Simulation summary

DFT-r2SCAN gives Al on Sc's site next to F on O's site in cubic Sc2O3 (space group Ia-3) (charge -1, on the Sc site with 6 O at 2.12 Å) (remark: such values missed their lab check, which had only other elements) a Sc 2p binding energy shift from the defect-free crystal in the initial-state approximation, for one atom 2.7 Å from the defect centre (lower value of 2 site types at this distance) of -0.63 eV, an initial-state Sc 2p core-level shift (CLS, binding-energy scale) from pristine bulk for one atom in the shell 2.7 Å from the defect center, higher in value of the shell's 2 site classes of 0.04 eV, a Sc 2p binding energy shift relative to defect-free bulk in the initial-state approximation (single atom 3.0 Å from the defect centre) of -0.67 eV, a Sc 2p binding energy shift relative to defect-free bulk in the initial-state approximation (single atom 3.8 Å from the defect centre) of -0.17 eV, a Sc 2p binding energy shift relative to defect-free bulk in the initial-state approximation (single atom 3.9 Å from the defect centre) of -0.11 eV and a Sc 2p binding energy shift relative to defect-free bulk in the initial-state approximation (single atom 4.3 Å from the defect centre) of -0.59 eV.